Calculated properties

reaction of adsorbed Zn(C2H5)2 with adsorbed MoO2F2 to form adsorbed Zn(C2H5)2F and MoO2F on Mo(110); optB88-vdW//rev-vdW-DF2 (remark: this method puts whole depositions too far uphill; a bond is so stretched that an adsorbate may be little more than its pieces); reaction energy with each species adsorbed separately: -0.02 eV